Within DFT-r2SCAN, an O vacancy (charge +1; the missing O was bonded to 2 Ga and 3 Zn; nearest metals Ga at 1.6 Å, Zn at 2.3 Å, Zn at 2.4 Å, Ga at 2.4 Å and Zn at 2.4 Å) in amorphous InGaZnO4 with a low mass density of 5.53 g cm⁻³ (remark: not checked against measurements; a learned potential made the glass; this form is never the stable one in HSE06) is found to have a standard deviation of the full EPR spectrum due to In, Ga and H hyperfine splittings of 68.0 mT, a standard deviation σ of the entire In, Ga and H hyperfine pattern in ESR after removing the nucleus with the largest contribution of 18.7 mT and a normalized participation ratio of the spin density (~170-atom cell) of 0.049.